Compound & Space group & Theory & Remark & Voigt–Reuss–Hill shear modulus [GPa] & VRH Young's modulus [GPa] & Second-order elastic constant C$_{11}$ [GPa] & Second-order elastic constant C$_{12}$ [GPa] & Second-order elastic constant C$_{13}$ [GPa] & Second-order elastic constant C$_{33}$ [GPa] \\
\hline
rhombohedral B$_7$N$_6$Sb & R3m, no. 160 & PET-OMat-S (machine-learned potential) & doubtful: the cell is unstable against strain in DFT & 161.7 & 399.3 & 662.9 & 141.8 & 33.41 & 544.7 \\